| Formula | Space group | Case | Theory | Remark | Highest optical phonon frequency at Γ [1/cm] |
|---|---|---|---|---|---|
| NaLiCdO2 | P3m1 | -3% biaxial strain parallel to (11-20) | r2SCAN | without LO-TO splitting | 516 |